DFT results

r2SCAN+rVV10 gives monoclinic IrNiSe4 in P2/m, #10 a real part ε1 of the complex permittivity for 633 nm light of -3.6 and an imaginary part of the dielectric function at 633 nm of 21.

r2SCAN+U predicts that tetragonal MnSr2AsO6 in I4/m, #87 has an average Bader charge of Sr of 1.63 e, an average Bader charge of Mn of 1.85 e, an average Bader charge of As of 2.85 e and an average Bader charge of O of -1.33 e.

HSE06 predicts that tetragonal Rb4OBr2 in I4/mmm, #139 has a theoretical Eg of 1.71 eV.

r2SCAN+rVV10 predicts that monoclinic Pu2NaRb3Se6 in C2/m, #12 has an E_f of -1.58 eV/atom.